## shorted metal-ferroelectric-metal structure of Pca2_1 HfO₂(111) with Ru(0001) as top and bottom electrodes, 6 cation planes thick, hcp Ru strained to fit the film, abrupt single-domain model, polarization counted from cubic fluorite, with 1 O added for each outermost cation at its top interface, polarized toward the top interface
PBEsol with a finer k-mesh on r²SCAN+rVV10 geometries results
remark: not checked against measurements; includes any change in the interface's reconstruction
oxidation energy of the stoichiometric interface (relative to O₂ at 0 K, uncorrected): -2.58 eV per O added